r²SCAN run on BaB8 in P4/mmm, no. 123 finished: shear modulus = 114 GPa, Young's modulus = 272 GPa
r²SCAN run on Er2Mn3Ru4B6 in R-3m (remark: 4f moments left out) finished: net moment per magnetic atom with spins free to turn = 1.23 μB, magnetisation with spins free to turn = 0.23 T
r²SCAN run on LuNi7O12 in Im-3, no. 204 finished: magnetic moment = 0.35 μB per atom
HSE06 run on Ni7Mn8O24 in P-3 finished: volume = 9.4 Å³ per atom
HSE06 run on Ag2GaIO6 in R3, no. 146 finished: calculated band gap = 1.70 eV
r²SCAN run on W3Re2B4C3 in P3m1, no. 156 finished: shear modulus = 294.1 GPa, Young's modulus = 701 GPa
r²SCAN run on InTi3S6 in P-31m finished: bulk modulus = 31 GPa
r2SCAN+rVV10 run on ScSiBi4 in P-3, no. 147 finished: volume = 30.2 Å³ per atom
r2SCAN+rVV10 run on In2S3 in P-3m1, no spin finished: density = 4.45 g/cm³, cohesive energy = 3.64 eV/atom; vs experiment: In2S3 (I41/amd): cohesive energy = 3.45 eV per atom (heats of formation); In2S3 (β, I41/amd): density = 4.61 g/cm³
r²SCAN run on Mg3Si4(BF4)6F16 in P-3, no. 147 finished: bulk modulus = 13 GPa
r²SCAN run on Ga2HfO3 in I4/mmm, no. 139 finished: formation energy = -2.19 eV per atom
r²SCAN run on tetragonal pentatungsten trisilicide finished: excess of the states just below the Fermi level over those just above = -27 %, density of states on the side that has fewer = 0.39 per eV per atom